Calculated properties

r2SCAN gives MgAg<sub>4</sub>Ga<sub>4</sub> (C2/m) a silver 4d occupation number per atom of 9.8, an occupied Ag 4d band centre relative to E<sub>F</sub> of -5.36 eV, a gallium 4s occupation number per atom of 1.3, an occupied Ga 4s band centre relative to E<sub>F</sub> of -6.42 eV, a gallium 4p occupation number per atom of 2.4 and an occupied Ga 4p band centre relative to E<sub>F</sub> of -3.63 eV.
r2SCAN gives Ba3Zn10In (Immm) an indium 5p occupation number per atom of 3.5 and an occupied In 5p band centre relative to E<sub>F</sub> of -2.17 eV.
r2SCAN+rVV10 gives ordered La<sub>2</sub>BiTe<sub>0.5</sub>Se<sub>0.5</sub> (P2/m) a lanthanum 5d occupation number per atom of 2.1, a lanthanum 4f occupation number per atom of 0.2, an occupied La 4f band centre relative to E<sub>F</sub> of -1.91 eV, a bismuth 6s occupation number per atom of 1.6, an occupied Bi 6s band centre relative to E<sub>F</sub> of -10.82 eV and a bismuth 6p occupation number per atom of 3.7.
r2SCAN gives ordered TiPdCuGa<sub>0.5</sub>Al<sub>0.5</sub> (P-4m2) a titanium 3d occupation number per atom of 2.9, an occupied Ti 3d band centre relative to E<sub>F</sub> of -2.09 eV, a palladium 4d occupation number per atom of 9.2, an occupied Pd 4d band centre relative to E<sub>F</sub> of -4.05 eV, a copper 3d occupation number per atom of 9.7 and an occupied Cu 3d band centre relative to E<sub>F</sub> of -3.40 eV.
r2SCAN predicts that Sc<sub>8</sub>AsSe<sub>3</sub>S<sub>4</sub> (R-3m) has a selenium 4p occupation number per atom of 4.8, an occupied Se 4p band centre relative to E<sub>F</sub> of -4.85 eV, a sulfur 3p occupation number per atom of 4.7 and an occupied S 3p band centre relative to E<sub>F</sub> of -5.75 eV.
r2SCAN predicts that Ra2Os7O18 (P-1) has an osmium 5d occupation number per atom of 5.6, an occupied Os 5d band centre relative to E<sub>F</sub> of -4.33 eV, an oxygen 2p occupation number per atom of 4.9 and an occupied O 2p band centre relative to E<sub>F</sub> of -5.30 eV.
r2SCAN predicts that K<sub>2</sub>Co<sub>3</sub>S<sub>4</sub> (Fddd) has a potassium 3p occupation number per atom of 6.0, a DOS-weighted average of E − E<sub>VBM</sub> over occupied K 3p states of -14.13 eV, a cobalt 3d occupation number per atom of 7.7, a DOS-weighted average of E − E<sub>VBM</sub> over occupied Co 3d states of -1.39 eV, a sulfur 3p occupation number per atom of 4.7 and a DOS-weighted average of E − E<sub>VBM</sub> over occupied S 3p states of -3.66 eV.
r2SCAN gives La<sub>2</sub>CuZnO<sub>6</sub> (R-3) a zinc 3d occupation number per atom of 9.8, an occupied Zn 3d band centre relative to E<sub>F</sub> of -5.77 eV, an oxygen 2p occupation number per atom of 4.9 and an occupied O 2p band centre relative to E<sub>F</sub> of -2.77 eV.
r2SCAN gives LaPd<sub>3</sub>Ge (Cmcm) a germanium 4s occupation number per atom of 1.4, an occupied Ge 4s band centre relative to E<sub>F</sub> of -9.32 eV, a germanium 4p occupation number per atom of 2.8 and an occupied Ge 4p band centre relative to E<sub>F</sub> of -3.54 eV.
r2SCAN+rVV10 predicts that C<sub>4</sub>H<sub>6</sub>N<sub>2</sub>O (Fdd2) has a nitrogen 2p occupation number per atom of 3.4 and a DOS-weighted average of E − E<sub>VBM</sub> over occupied N 2p states of -6.25 eV.
r2SCAN+rVV10 gives RbHgTe (Imm2) a rubidium 4p occupation number per atom of 6.0, an occupied Rb 4p band centre relative to E<sub>F</sub> of -11.97 eV, a mercury 5d occupation number per atom of 10, an occupied Hg 5d band centre relative to E<sub>F</sub> of -7.16 eV, a tellurium 5s occupation number per atom of 1.9 and an occupied Te 5s band centre relative to E<sub>F</sub> of -10.96 eV.
r2SCAN gives BaPdTeO<sub>6</sub> (P312) a barium 5p occupation number per atom of 5.9, a DOS-weighted average of E − E<sub>VBM</sub> over occupied Ba 5p states of -10.41 eV, a palladium 4d occupation number per atom of 7.9, a DOS-weighted average of E − E<sub>VBM</sub> over occupied Pd 4d states of -3.44 eV, a tellurium 5s occupation number per atom of 0.7 and a DOS-weighted average of E − E<sub>VBM</sub> over occupied Te 5s states of -9.31 eV.
r2SCAN gives La<sub>2</sub>Ti<sub>2</sub>O<sub>7</sub> (C2/m) a lanthanum 5d occupation number per atom of 1.1, a DOS-weighted average of E − E<sub>VBM</sub> over occupied La 5d states of -2.05 eV, a lanthanum 4f occupation number per atom of 0.2, a DOS-weighted average of E − E<sub>VBM</sub> over occupied La 4f states of -1.15 eV, a titanium 3d occupation number per atom of 2.0 and a DOS-weighted average of E − E<sub>VBM</sub> over occupied Ti 3d states of -2.22 eV.
r2SCAN gives ScMgIr (P-62m) a scandium 3d occupation number per atom of 1.8, an occupied Sc 3d band centre relative to E<sub>F</sub> of -2.47 eV, an iridium 5d occupation number per atom of 8.5 and an occupied Ir 5d band centre relative to E<sub>F</sub> of -2.61 eV.
r2SCAN gives Ti<sub>5</sub>C<sub>4</sub>O (C2/m) a titanium 3d occupation number per atom of 2.7, an occupied Ti 3d band centre relative to E<sub>F</sub> of -3.68 eV, a carbon 2p occupation number per atom of 3.4, an occupied C 2p band centre relative to E<sub>F</sub> of -3.60 eV, an oxygen 2p occupation number per atom of 5.0 and an occupied O 2p band centre relative to E<sub>F</sub> of -6.56 eV.
r2SCAN predicts that VNi15Si4 (P4/mmm) has a vanadium 3d occupation number per atom of 3.9, an occupied V 3d band centre relative to E<sub>F</sub> of -3.17 eV, a nickel 3d occupation number per atom of 8.9, an occupied Ni 3d band centre relative to E<sub>F</sub> of -2.38 eV, a silicon 3p occupation number per atom of 3.0 and an occupied Si 3p band centre relative to E<sub>F</sub> of -5.26 eV.
r2SCAN gives Zr<sub>2</sub>Pd<sub>3</sub>Au<sub>4</sub> (C2/m) a zirconium 4d occupation number per atom of 2.9, an occupied Zr 4d band centre relative to E<sub>F</sub> of -3.03 eV, a palladium 4d occupation number per atom of 9.3, an occupied Pd 4d band centre relative to E<sub>F</sub> of -3.05 eV, a gold 5d occupation number per atom of 9.6 and an occupied Au 5d band centre relative to E<sub>F</sub> of -4.96 eV.
r2SCAN gives Y<sub>3</sub>NiIr<sub>2</sub>Al<sub>3</sub> (P-62m) an aluminum 3p occupation number per atom of 2.3 and an occupied Al 3p band centre relative to E<sub>F</sub> of -2.93 eV.
r2SCAN predicts that MgRu<sub>2</sub>Sb (Fm-3m) has a ruthenium 4d occupation number per atom of 7.9, an occupied Ru 4d band centre relative to E<sub>F</sub> of -1.94 eV, an antimony 5s occupation number per atom of 1.4, an occupied Sb 5s band centre relative to E<sub>F</sub> of -10.72 eV, an antimony 5p occupation number per atom of 3.3 and an occupied Sb 5p band centre relative to E<sub>F</sub> of -4.73 eV.
r2SCAN predicts that Na<sub>3</sub>Y<sub>3</sub>TcO<sub>8</sub> (R-3m) has an yttrium 4d occupation number per atom of 1.2, a DOS-weighted average of E − E<sub>VBM</sub> over occupied Y 4d states of -3.71 eV, a technetium 4d occupation number per atom of 4.8, a DOS-weighted average of E − E<sub>VBM</sub> over occupied Tc 4d states of -3.17 eV, an oxygen 2p occupation number per atom of 5.0 and a DOS-weighted average of E − E<sub>VBM</sub> over occupied O 2p states of -3.16 eV.
r2SCAN+rVV10 predicts that Ba<sub>2</sub>ScZrS<sub>6</sub> (P2<sub>1</sub>/c) has a barium 5p occupation number per atom of 6.0, an occupied Ba 5p band centre relative to E<sub>F</sub> of -11.98 eV, a scandium 3d occupation number per atom of 1.7, a zirconium 4d occupation number per atom of 2.7, a sulfur 3p occupation number per atom of 4.9 and an occupied S 3p band centre relative to E<sub>F</sub> of -1.75 eV.
r2SCAN+U gives RaSr<sub>3</sub>Co<sub>4</sub>O<sub>12</sub> (P1) a cobalt 3d occupation number per atom of 6.9, a DOS-weighted average of E − E<sub>VBM</sub> over occupied Co 3d states of -3.34 eV, an oxygen 2p occupation number per atom of 5.0 and a DOS-weighted average of E − E<sub>VBM</sub> over occupied O 2p states of -2.34 eV.
r2SCAN+U predicts that Sr<sub>2</sub>Cu<sub>2</sub>CoAlO<sub>7</sub> (Ima2) has an oxygen 2p occupation number per atom of 5.2 and a DOS-weighted average of E − E<sub>VBM</sub> over occupied O 2p states of -2.77 eV.
r2SCAN gives Ca<sub>6</sub>Sb<sub>2</sub>ON (Fm-3m) an antimony 5s occupation number per atom of 1.8, an occupied Sb 5s band centre relative to E<sub>F</sub> of -10.50 eV, an antimony 5p occupation number per atom of 4.9, an occupied Sb 5p band centre relative to E<sub>F</sub> of -3.65 eV, an oxygen 2p occupation number per atom of 5.4 and an occupied O 2p band centre relative to E<sub>F</sub> of -5.87 eV.
r2SCAN predicts that Ba4Au3 (R-3m) has a barium 5p occupation number per atom of 6.0, an occupied Ba 5p band centre relative to E<sub>F</sub> of -14.48 eV, a gold 5d occupation number per atom of 9.8 and an occupied Au 5d band centre relative to E<sub>F</sub> of -4.63 eV.
r2SCAN gives Sc2AsO2 (I4/mmm) an oxygen 2p occupation number per atom of 4.9 and an occupied O 2p band centre relative to E<sub>F</sub> of -4.64 eV.
r2SCAN gives Ca<sub>3</sub>Ni<sub>4</sub>Ge<sub>4</sub> (I-43m) a nickel 3d occupation number per atom of 8.9, an occupied Ni 3d band centre relative to E<sub>F</sub> of -2.22 eV, a germanium 4s occupation number per atom of 1.6, an occupied Ge 4s band centre relative to E<sub>F</sub> of -9.05 eV, a germanium 4p occupation number per atom of 3.5 and an occupied Ge 4p band centre relative to E<sub>F</sub> of -3.06 eV.
r2SCAN gives MoNi<sub>9</sub>Ge<sub>2</sub> (P4/mmm) a molybdenum 4d occupation number per atom of 5.4, an occupied Mo 4d band centre relative to E<sub>F</sub> of -3.89 eV, a nickel 3d occupation number per atom of 8.9, an occupied Ni 3d band centre relative to E<sub>F</sub> of -2.39 eV, a germanium 4s occupation number per atom of 1.5 and an occupied Ge 4s band centre relative to E<sub>F</sub> of -10.15 eV.
r2SCAN gives Hf2ZrNiPd3As4 (Pm) a hafnium 5d occupation number per atom of 3.0, an occupied Hf 5d band centre relative to E<sub>F</sub> of -3.25 eV, a zirconium 4d occupation number per atom of 3.1, an occupied Zr 4d band centre relative to E<sub>F</sub> of -3.07 eV, a nickel 3d occupation number per atom of 8.9 and an occupied Ni 3d band centre relative to E<sub>F</sub> of -2.14 eV.
r2SCAN gives Sr<sub>3</sub>Ga<sub>2</sub>Ge<sub>4</sub> (C2/m) a gallium 4s occupation number per atom of 1.2, an occupied Ga 4s band centre relative to E<sub>F</sub> of -6.69 eV, a gallium 4p occupation number per atom of 2.5, an occupied Ga 4p band centre relative to E<sub>F</sub> of -2.94 eV, a germanium 4s occupation number per atom of 1.4 and an occupied Ge 4s band centre relative to E<sub>F</sub> of -8.81 eV.
r2SCAN+U gives KNp(AsO<sub>4</sub>)<sub>2</sub> (C2/m) an arsenic 4s occupation number per atom of 0.5, a DOS-weighted average of E − E<sub>VBM</sub> over occupied As 4s states of -8.38 eV, an arsenic 4p occupation number per atom of 1.2, a DOS-weighted average of E − E<sub>VBM</sub> over occupied As 4p states of -4.66 eV, an oxygen 2p occupation number per atom of 4.8 and a DOS-weighted average of E − E<sub>VBM</sub> over occupied O 2p states of -2.55 eV.
r2SCAN gives In<sub>5</sub>SnBi (P4/mmm) a tin 5p occupation number per atom of 2.3, an occupied Sn 5p band centre relative to E<sub>F</sub> of -3.06 eV, a bismuth 6s occupation number per atom of 1.7, an occupied Bi 6s band centre relative to E<sub>F</sub> of -10.66 eV, a bismuth 6p occupation number per atom of 3.1 and an occupied Bi 6p band centre relative to E<sub>F</sub> of -2.62 eV.